O_i at the asymmetric 70° GB (10 -6 -4 1)/(8 -6 -2 -9), hcp Ru, site at rank 115 of 137 in descending stability according to a machine-learned interatomic potential, solute atoms per area 0.99 nm⁻²
functional: r²SCAN
remark: not checked against measurements
ΔE<sub>seg</sub> (reference: solute at its most stable site in bulk Ru, negative = favourable): -0.20 eV